DFT-PBE predicts that CSi3 (P-4m2) has an electronic DOS g(EF) of 0.113 states/eV per atom.
DFT-r2SCAN gives cubic PdNiSi (F-43m, #216) an electronic DOS g(EF) of 0.550 states/eV per atom and an average band velocity magnitude at EF of 7.369 10⁵ m/s.
DFT-PBEsol predicts that tetragonal MnCo (P4/mmm, #123) has an electronic DOS g(EF) of 1.083 states/eV per atom, an average band velocity magnitude at EF of 3.572 10⁵ m/s, a spin polarization around the Fermi energy of 33.15 % and a maximum spin magnetic moment on a single atom of 0.834 μ_B.
DFT-PBE predicts that TaVO4 (Cmmm) (+1.6% biaxial strain in the (001) plane) has an electronic DOS g(EF) of 0.412 states/eV per atom, a spin polarization around the Fermi energy of 92.81 %, a maximum spin magnetic moment on a single atom of 1.757 μ_B and an average in-plane normal stress (+ tensile, − compressive) of 5.532 GPa.
DFT-PBEsol predicts that rhombohedral CoNiSi2Ge2 (R-3m, #166) has an electronic DOS g(EF) of 0.213 states/eV per atom.
DFT-PBEsol gives rhombohedral CoIr3Sn4 (R3, #146) an electronic DOS g(EF) of 0.201 states/eV per atom.
DFT (LDA) predicts that tetragonal RuIrGa2 (P4/mmm, #123) has an electronic DOS g(EF) of 0.361 states/eV per atom and an average band velocity magnitude at EF of 6.291 10⁵ m/s.
DFT (LDA) gives HfFeSe (F-43m) (+1.2% uniaxial strain along [111]) an electronic DOS g(EF) of 0.113 states/eV per atom.
DFT (LDA) gives CsNa4 (Immm) (remark: doubtful) an electronic DOS g(EF) of 0.575 states/eV per atom.
DFT-PBE predicts that TaNb (Cmmm) has an electronic DOS g(EF) of 1.426 states/eV per atom, an average band velocity magnitude at EF of 5.339 10⁵ m/s, a shear modulus (VRH average) of 51.98 GPa, a VRH-averaged elastic modulus E of 142.4 GPa, a Poisson's ratio from the Hill-averaged bulk and shear moduli of 0.370 and an aggregate compressional wave velocity VP of 4.495 km s⁻¹.
DFT-PBE gives delta′-niobium nitride an electronic DOS g(EF) of 0.198 states/eV per atom and an average band velocity magnitude at EF of 4.570 10⁵ m/s.
DFT-r2SCAN predicts that monoclinic TiNbGeSi3 (C2, #5) (+1% strain along [100], no Poisson relaxation) has an electronic DOS g(EF) of 0.239 states/eV per atom.
rev-vdW-DF2 gives TiSiS2 (Pmm2) an electronic DOS g(EF) of 0.172 states/eV per atom and an average band velocity magnitude at EF of 3.986 10⁵ m/s.
DFT (LDA) gives B1 tantalum carbide (-0.75% [111] uniaxial strain) an electronic DOS g(EF) of 0.323 states/eV per atom and an average band velocity magnitude at EF of 9.497 10⁵ m/s.
DFT (LDA) predicts that TiSSe (P-3m1) has an electronic DOS g(EF) of 0.331 states/eV per atom.
DFT (LDA) predicts that hexagonal HgGeN2 (P-6m2, #187) (remark: doubtful) has an electronic DOS g(EF) of 0.454 states/eV per atom and an average band velocity magnitude at EF of 3.056 10⁵ m/s.